DFT results

decomposition SiBr₃CH₃* → SiBr₃* + CH₃* on MoSi₂(110) (tetragonal, Mo/Si-terminated) | rev-vdW-DF2 | C-Si separation at the saddle point for the dissociating bond 2.53 Å | absolute value of the transition-state imaginary frequency, frozen slab 410 cm^-1 | net Bader charge of the adsorbate at the transition state -0.80 e | zero-point energy contribution to the forward activation barrier -0.09 eV
the reaction SiH3CH3* → CH3* + SiH3* on Si-terminated CoSi2(111) precovered with 16.1 Si per nm², 1.12 nm² cell | rev-vdW-DF2 | C-Si separation at the saddle point for the dissociating bond 2.26 Å | absolute value of the transition-state imaginary frequency, frozen slab 378 cm^-1 | net Bader charge of the adsorbate at the transition state -0.09 e | zero-point energy contribution to the forward activation barrier -0.05 eV
the reaction SiH3CH3* → CH3* + SiH3* on Ru/Si-terminated CsCl-type RuSi(110) precovered with 2.1 tmm per nm², 0.97 nm² cell, tmm: trimethylenemethane | rev-vdW-DF2 (remark: the surface itself rearranges) | C-Si separation at the saddle point for the dissociating bond 2.33 Å | absolute value of the transition-state imaginary frequency, frozen slab 177 cm^-1 | net Bader charge of the adsorbate at the transition state -0.08 e | zero-point energy contribution to the forward activation barrier -0.05 eV
cyclo[C(CH₃)(SiH)CHCHCHCH]* → (MeCp)* + SiH* on the Si-terminated HfSi(210) surface (axes b < c < a) | rev-vdW-DF2 | C-Si separation at the saddle point for the dissociating bond 2.76 Å | absolute value of the transition-state imaginary frequency, frozen slab 81 cm^-1 | net Bader charge of the adsorbate at the transition state -0.73 e | zero-point energy contribution to the forward activation barrier -0.05 eV
dissociation of adsorbed SiH₃CH₃ into adsorbed CH₃ and SiH₃ on the Co/Si-terminated CoSi(100) surface bearing 3.4 CO per nm², 1.17 nm² of surface per periodic cell | rev-vdW-DF2 | C-Si separation at the saddle point for the dissociating bond 2.38 Å | absolute value of the transition-state imaginary frequency, frozen slab 405 cm^-1 | net Bader charge of the adsorbate at the transition state 0.03 e | zero-point energy contribution to the forward activation barrier -0.05 eV